Computed values

[optB88-vdW] Au2BiIn in P-6m2: ΔHf = -0.10 eV/atom
[DFT (LDA)] Cd2HfO6Zr in R3: ΔHf = -2.98 eV/atom
[MS2] CoIrPt6Si8 in Cm (remark: doubtful: it includes the strain energy of another functional's geometry): ΔHf = -0.56 eV/atom
[DFT (LDA)] In6SSe5 in Cm, free-standing 2D crystal, thickness 1 layer (remark: doubtful: it includes the strain energy of another functional's geometry): ΔHf = -0.48 eV/atom
[DFT-PBE] NiAs-type TeZr: ΔHf = -0.87 eV/atom
[DFT-PBE] AuLa2Pt3Si4 in Amm2 (remark: doubtful: it includes the strain energy of another functional's geometry): ΔHf = -0.94 eV/atom
[PBE+D3(BJ)] Pt4S3Se4Te in Pm: ΔHf = -0.40 eV/atom
[DFT-PBE] GdCl3 in P63/m: ΔHf = -2.28 eV/atom [observed: formation enthalpy -1005.6 kJ/mol]
[DFT-PBEsol] BeAlGaO4 in P21/m (remark: doubtful: it includes the strain energy of another functional's geometry): ΔHf = -2.56 eV/atom
[PET-MAD-S 1.6 (machine-learned potential)] Ag2AlCu2 in R3m: ΔHf = 0.04 eV/atom
[DFT-r2SCAN] AlGaInN3 in Cm (remark: doubtful: it includes the strain energy of another functional's geometry): ΔHf = -0.68 eV/atom
[SevenNet-0+D3(BJ) (machine-learned potential)] GaInSSe in R3m: ΔHf = -0.58 eV/atom
[SevenNet-0 (machine-learned potential)] MnP-type PdSi (remark: doubtful: it relaxed to a cell whose proportions differ from the given one's by over 8%): ΔHf = -0.55 eV/atom [observed: formation enthalpy -57.7 kJ/mol (298 K)]
[DFT-PBEsol] beta-LiAl in Fd-3m (remark: doubtful: it includes the strain energy of another functional's geometry): ΔHf = -0.17 eV/atom [observed: formation enthalpy -13 kcal/mol (298 K)]
[SevenNet-0 (machine-learned potential)] In5As4Sb in R3m: ΔHf = -0.20 eV/atom
[vdW-DF-cx] alpha-N4Si3 in P31c (remark: doubtful: it includes the strain energy of another functional's geometry): ΔHf = -1.31 eV/atom [observed: formation enthalpy -828.9 kJ/mol (α)]
[r2SCAN+D3(BJ)] BiSbSeTe2 in R3m: ΔHf = -0.27 eV/atom
[PET-OMat-S (machine-learned potential)] Ge2NiZr in Pmn21: ΔHf = -0.45 eV/atom
[LAK] In3Ga2N2As3 in Cm (remark: doubtful: it includes the strain energy of another functional's geometry): ΔHf = -0.21 eV/atom
[DFT-PBEsol] Pt8Si3Ge in I4/mmm: ΔHf = -0.66 eV/atom
[SevenNet-0+D3(BJ) (machine-learned potential)] CaCdH4O4 in P2/m: ΔHf = -1.56 eV/atom
[DFT-r2SCAN] Cd4HfO8Sn in P2/m (remark: doubtful: it includes the strain energy of another functional's geometry): ΔHf = -1.97 eV/atom
[PBE+D3] GeN4SiZn2 in Pc: ΔHf = -0.67 eV/atom
[DFT-r2SCAN] Fe2Pd3Pt3 in Fmm2 (remark: doubtful: it includes the strain energy of another functional's geometry): ΔHf = -0.22 eV/atom
[SevenNet-l3i5 (machine-learned potential)] AlAs2Ga2P in Imm2: ΔHf = -0.44 eV/atom
[DFT-PBEsol] PTa in P-6m2: ΔHf = -1.01 eV/atom
[SevenNet-l3i5 (machine-learned potential)] B2CoMn in Pmn21: ΔHf = -0.43 eV/atom
[DFT-r2SCAN] Y3ScO6 in R3 (remark: doubtful: it includes the strain energy of another functional's geometry): ΔHf = -3.87 eV/atom
[r2SCAN+rVV10] Al3CrS8Zn2 in R-3m (remark: doubtful: it includes the strain energy of another functional's geometry): ΔHf = -1.25 eV/atom
[PET-OMat-S (machine-learned potential)] HfZr3C2N2 in Cm: ΔHf = -1.43 eV/atom
[PET-OMAD-S (machine-learned potential)] WMoGe2Si2 in P4mm: ΔHf = -0.31 eV/atom
[DFT-r2SCAN] ordered Si0.25Ge0.75 in P3m1: ΔHf = 0.03 eV/atom